DFT results

Formula, Case, Theory, Remark, Result
Ge on S's site in free-standing monolayer 2H-WS2, -, HSE06, "such sites, shapes and spins missed their lab check", "net spin moment (charge -1) 1 μB; distance from the Ge atom to its nearest neighbour, W (charge -1) 2.52 Å; Bader charge of the Ge atom (charge -1) 0.01 e; net spin moment (charge -2) 0.0 μB; distance from the Ge atom to its nearest neighbour, W (charge -2) 2.64 Å; Bader charge of the Ge atom (charge -2) -0.03 e"
"one Mo atom on free-standing pristine monolayer h-BN, at 6% biaxial tension", -, rev-vdW-DF2 on r2SCAN+rVV10 geometries, the same calculation in r2SCAN+rVV10 missed its lab check, "binding energy (at its deepest site, against the free atom, positive if bound) 0.32 eV; energy relative to the free atom (at the transition state for passing through) 2.34 eV"
MoBr4* → MoBr3* + Br* on the Mo/N-terminated β-Mo2N(001) surface, -, harmonic transition-state theory on RPBE//rev-vdW-DF2, it probably has a faster way to split; a reactant or product has no intact minimum, log10 of the forward rate constant in s⁻¹ (200 °C) 5.3; log10 of the forward rate constant in s⁻¹ (300 °C) 6.6; log10 of the forward rate constant in s⁻¹ (400 °C) 7.5; log10 of the reaction probability per collision from the gas (300 °C) 0.0
amorphous In-Ga-Zn oxide (In:Ga:Zn = 5:1:3), "In atom (with a share of the trapped electrons; neighbours O at 2.12, 2.21, 2.22, 2.23 and 2.23 Å; nearest metal Zn at 2.91 Å; 2.06 Å from the defect) at an O vacancy (charge 0; the missing O was bonded to 2 In and 1 Zn; nearest metals In at 1.4 Å, In at 2.1 Å, Zn at 2.2 Å, In at 3.2 Å and Zn at 3.3 Å)", LAK on r2SCAN geometries, "such values missed their lab check, which had only other elements; a learned potential made the glass; the sign means little, as η is near 1", quadrupole coupling C_Q of ¹¹⁵In 92 MHz; field-gradient asymmetry η 0.74
RuO on N-precovered Ru(0001) (5.9 N/nm²), surface cell area 1.02 nm², RPBE//rev-vdW-DF2, the same calculation in rev-vdW-DF2 missed its lab check on clean surfaces, "formation energy (against Ru(s), H2O(g) and H2(g)) 1.41 eV; change in adsorption energy from the clean surface (positive if weaker) 0.20 eV"
C-face 4H-SiC(000-1) with 1 ML of H in on-top sites, "O atom (in OH; bonded to H, and to C of the surface) of reacted atomic O (turned into OH (with H from the slab, on C)), surface coverage 1.02 nm⁻²", PBEsol ΔSCF on r2SCAN+rVV10 geometries, not checked against measurements; other products may be lower, core-level O 1s binding-energy shift (relative to O bonded to 2 H in gaseous H2O) -3.81 eV
a-SiO2 slab with 4.1 surface OH per nm², "reaction O-H* + Mo(cht)(CO)3 → O-Mo(CO)3(cht·H)* (Mo(cht)(CO)3 = tricarbonyl(cycloheptatriene)molybdenum) at a full inhibitor layer of butylphosphonic acid (bound by BuPO3H2 + OH* → PC4H10O3* + H2O; 3.4 per nm²), less one molecule per cell,, supercell area 1.45 nm², p_gas = 10 Pa", transition-state theory on ωB97M-V//r2SCAN+rVV10, not checked against measurements; one patch of a glass that a learned potential made; the slab has a lower form; with estimated vibrations, log10 of the rate constant of the reaction from the adsorbed state in s⁻¹ (250 °C) 0.2
gaseous W(N2), name: (dinitrogen)tungsten, CCSD(T)//ωB97X-D3(BJ), "not checked against measurements; includes a large, rough spin-orbit shift; a ground state's spin is unsure", vertical ionization energy 7.04 eV; adiabatic ionization energy 7.02 eV; vertical electron affinity 0.59 eV
isolated neutral As–Se diatomic system, lowest-energy spin-unrestricted solution found, scalar-relativistic r2SCAN, -, net number of unpaired spins (1.2 Å apart) 1; net number of unpaired spins (1.3 Å apart) 1; net number of unpaired spins (1.4 Å apart) 1; net number of unpaired spins (1.5 Å apart) 1; net number of unpaired spins (1.6 Å apart) 1; net number of unpaired spins (1.8 Å apart) 1
Pca2₁ Hf0.5Zr0.5O2 with Sc on 6.25% and Ta on 6.25% of the cation sites, "stress-free, single Hf14Zr14Sc2Ta2O64 special quasirandom structure, collective polarization reversal through the nonpolar tetragonal intermediate", LDA, the same calculation in r2SCAN+rVV10 missed its lab check; real films switch at far lower fields, intrinsic coercive field from the path's steepest slope (forward) 14.8 MV/cm; intrinsic coercive field from the path's steepest slope (backward) 15.5 MV/cm
dissociative electron attachment to gas-phase PH3 yielding PH2⁻ + H, -, CCSD(T)//ωB97X-D3(BJ), not checked against measurements, thermochemical threshold energy at 0 K 2.25 eV
"GaAs(110), with one OH on each top Ga and one H on each top As", "surface O atom (bonded to Ga, and to Hf of the adsorbate; level with the adsorbate-free surface's top heavy atom) beside the adsorbed product of the step O-H* + HfCl4 → O-HfCl3* + HCl, coverage 0.74 per nm²", r2SCAN on r2SCAN+rVV10 geometries, "the surface is metastable, as it has a lower form; the product may have lower forms", "Bader charge of O (ground state) -1.22 e; Bader charge of O (with the core hole, counting its charge) -0.74 e"
amorphous oxide with a metal composition of In:Ga:Zn = 1:3:6, "Zn atom (bonded to 4 O; 3.54 Å from the defect) at an O vacancy holding one H (charge +1; as H on metal; the missing O was bonded to 1 In, 1 Ga and 1 Zn; nearest metals Ga at 2.0 Å, Zn at 2.3 Å, In at 2.7 Å, Zn at 3.3 Å and Zn at 3.5 Å)", LAK on r2SCAN geometries, such values missed their lab check; a learned potential made the glass; includes a lasting rearrangement of the glass, quadrupole coupling C_Q of ⁶⁷Zn 22.6 MHz
the gas-phase dissociative electron attachment e⁻ + ZnMe(NHMe) → ZnMe⁻ + NHMe, -, PBE0-D3(BJ)//ωB97X-D3(BJ), not checked against measurements, thermochemical threshold energy at 0 K 2.34 eV
gaseous IrMeCl3⁺, "singlet, cation of: trichloro(methyl)iridium", PBE0-D3(BJ)//ωB97X-D3(BJ), -, electronic energy of the triplet relative to the singlet 0.32 eV
the gas-phase dissociation WCl5(SMe)⁺ (rearranged) → WCl5 + SMe⁺, -, ωB97M-V//ωB97X-D3(BJ), not checked against measurements, dissociation energy at 0 K 1.97 eV